Calculated properties

monoclinic Ca₂N₂S [C2/c, #15], (010) slab, 7.7 Å film | r2SCAN | surface energy: 0.76 J/m2
Fe7Al2 [P-3m1], neutral Fe vacancy (next to 8 Fe), 36-atom cell | PBEsol | density of states within about 0.4 eV of the Fermi level: 0.833 states/eV per atom | spin polarisation near the Fermi level: -13.97 % | net spin moment of the cell: 56.06 μB | largest spin moment on one atom: 2.409 μB
cubic SnCo₂Mn [Fm3̄m, #225], Cd_Sn defect, 25% Cd | HSE06 | density of states within about 0.4 eV of the Fermi level: 0.344 states/eV per atom | spin polarisation near the Fermi level: -38.25 % | net spin moment of the cell: 31.36 μB | largest spin moment on one atom: 4.193 μB
monoclinic ordered Hf₂.₅Ti₁.₅Mo₃ [Pm, #6] | HSE06 | calculated band gap: 0.00 eV
Ni6In2C [Fm-3m] | PBEsol | density of states within about 0.2 eV of the Fermi level: 0.657 states/eV per atom | shear modulus (Hill average): 55.71 GPa | Young's modulus (Hill average): 151.9 GPa | elastic constant C11: 239.7 GPa | elastic constant C12: 158.4 GPa | elastic constant C44: 68.81 GPa
CaO₃, film, in (010) orientation,, about 9 Å thick, with S for the outermost O | v2-sregTM | electron affinity: 3.84 eV
trigonal TlCdCsCl₆ [P312, #149], (112̄0) slab, 10.2 Å film | HISS | ionization energy: 8.75 eV
MgCrF6 [P312], (11-20) surface, 7.2 Å film | r2SCAN | largest spin moment on one atom: 1.965 μB